Simulation summary

crystal	system	theory	remark	quadrupole coupling C_Q of ¹⁷O [MHz]	field-gradient asymmetry η
amorphous Ga-Zn-O with Ga:Zn = 1:1	O atom (bonded to 2 Ga; 2.80 Å from the defect) at an O vacancy holding one H (charge -1; as H on metal; the missing O was bonded to 1 Ga and 3 Zn; nearest metals Ga at 1.5 Å, Zn at 1.7 Å, Zn at 1.8 Å, Zn at 2.0 Å and Ga at 3.3 Å)	r2SCAN	such values missed their lab check; a learned potential made the glass; metals trap two of the electrons, and in HSE06 such forms are almost never as stable as charge +1; the sign means little, as η is near 1	4.18	0.96